Simulation summary

| crystal | space group | case | functional | mean nearest-neighbour distance [angstrom] | vertical distance between the film's topmost and bottommost nuclei [angstrom] | shortest interatomic distance d_min [angstrom] |
|---|---|---|---|---|---|---|
| (11-20)-oriented WC-type VN surface | P-6m2 | slab thickness = 8.2 Å | PBE | 2.001 | 6.677 | 1.909 |
| (11-20)-oriented MnNiSeTe surface | P3m1 | slab thickness = 5.8 Å | PBE | 2.437 | 5.022 | 2.345 |